DFT-PBEsol predicts that tetragonal manganese distannide (I4/mcm) (+2.4% strain along [001], no Poisson relaxation) has a total magnetic moment per atom of 0.71 Bohr magnetons per atom. DFT-PBEsol predicts that orthorhombic Mn3Fe3PdNi (Cmcm) has a total magnetic moment per atom of 2.04 Bohr magnetons per atom. TM predicts that tetragonal ZrTi4Co (P4/mmm) has a total magnetic moment per atom of 0.07 Bohr magnetons per atom. DFT-r2SCAN gives tetragonal Ru3Co3Ni (I4mm) (-3% (001) biaxial strain) a total magnetic moment per atom of 1.11 Bohr magnetons per atom. MS0 gives CoPt2Pd5 (I4/mmm) (remark: doubtful) a total magnetic moment per atom of 0.54 Bohr magnetons per atom. DFT-PBEsol gives tetragonal BaYFeNiO5 (P4mm) (remark: doubtful) a total magnetic moment per atom of 0.32 Bohr magnetons per atom. DFT (LDA) predicts that cubic iron (Fm-3m) has a total magnetic moment per atom of 0.05 Bohr magnetons per atom. In experiments on Fe (phase not stated), the saturation moment per atom is 2.22 μB (bulk crystalline). DFT-r2SCAN predicts that rhombohedral W2RuCo3 (R-3m) (lattice fixed to that of Nb2RuCo3) has a total magnetic moment per atom of 0.91 Bohr magnetons per atom. DFT-PBEsol predicts that orthorhombic Co3Pt5 (Cmmm) (ferromagnetic order) has a total magnetic moment per atom of 0.91 Bohr magnetons per atom. MS0 gives tetragonal MoCrIr6 (P4/mmm) a total magnetic moment per atom of 0.25 Bohr magnetons per atom. r2SCAN+D3(BJ) predicts that monoclinic C26H12Br4FeO2S12 (C2/c) (+2% (001) biaxial strain) has a total magnetic moment per atom of 0.09 Bohr magnetons per atom. DFT-r2SCAN predicts that trigonal IrAgCoCu (P3m1) (lattice fixed to that of IrRhCoCu) has a total magnetic moment per atom of 0.64 Bohr magnetons per atom. DFT-r2SCAN gives MnFe5Co2 (Pmmm) (on the lattice of MnFe5Pd2) a total magnetic moment per atom of 2.65 Bohr magnetons per atom. DFT-HSE06 gives tetragonal Mn4Pt4Ni (I4/mmm) (remark: not the ground state) a total magnetic moment per atom of 2.02 Bohr magnetons per atom. DFT-PBEsol gives tetragonal Hf3VCo4 (P4/mmm) (-1% (001) biaxial strain) a total magnetic moment per atom of 0.42 Bohr magnetons per atom. DFT-HSE06 predicts that tetragonal Cr3Pt12Al (P4/mmm) has a total magnetic moment per atom of 0.52 Bohr magnetons per atom. BEEF-vdW predicts that rhombohedral Ba6Ni5O15 (R32) has a total magnetic moment per atom of 0.08 Bohr magnetons per atom. HSEsol gives tetragonal Ta5Fe4Cu (P4/mmm) a total magnetic moment per atom of 0.42 Bohr magnetons per atom. PBEsol+SOC gives rhombohedral MgLa2CoO6 (R-3) (uniaxially strained by -0.8% along [0001]) a total magnetic moment per atom of 0.10 Bohr magnetons per atom. DFT-r2SCAN gives tetragonal FePd2Cu (I4/mmm) (↑↑↓↓) a total magnetic moment per atom of 0.00 Bohr magnetons per atom. MS2 gives rhombohedral FrCrS2 (R-3m) a total magnetic moment per atom of 0.75 Bohr magnetons per atom. DFT-HSE06 predicts that rhombohedral Mn6Te5S (R3) (uniaxially strained by +0.8% along [11-20]) has a total magnetic moment per atom of 0.00 Bohr magnetons per atom. DFT-PBEsol gives monoclinic PbCrF4 (C2/m) a total magnetic moment per atom of 0.67 Bohr magnetons per atom. WC gives orthorhombic MoGa2SbO8 (Cmmm) (remark: not the ground state) a total magnetic moment per atom of 0.08 Bohr magnetons per atom. DFT (LDA) gives RuNi5 (Amm2) a total magnetic moment per atom of 0.47 Bohr magnetons per atom. WC gives trigonal BaCrPO6 (P312) (lattice fixed to that of BaMoPO6) a total magnetic moment per atom of 0.11 Bohr magnetons per atom. DFT-HSE06 predicts that tetragonal SrAcFeO4 (I4mm) (up-up-down spin configuration) has a total magnetic moment per atom of 0.24 Bohr magnetons per atom. r2SCAN+rVV10 predicts that orthorhombic LiPt4Ni2Pd2 (Imm2) has a total magnetic moment per atom of 0.34 Bohr magnetons per atom. DFT-PBEsol gives orthorhombic ZrCrRh2 (Pmmm) a total magnetic moment per atom of 0.00 Bohr magnetons per atom. DFT (LDA) gives RhC4N2H4Br2 (Cmmm) a total magnetic moment per atom of 0.00 Bohr magnetons per atom. DFT-HSE06 gives hexagonal manganese carbodiimide (P-6m2) a total magnetic moment per atom of 0.00 Bohr magnetons per atom. MGGAC gives tetragonal Sr2FeIr4Ge3 (P-4m2) (+1.5% strain along [110], no Poisson relaxation) a total magnetic moment per atom of 0.36 Bohr magnetons per atom.